Calculations on BaSrAl₄S₄Se₄ (C222, no. 21) with r²SCAN+rVV10 (remark: doubtful: it includes the strain energy of another functional's geometry) yield an energy of mixing from BaAl2S2Se2 and SrAl2S2Se2 in the Cccm structure of 2.552 meV/atom.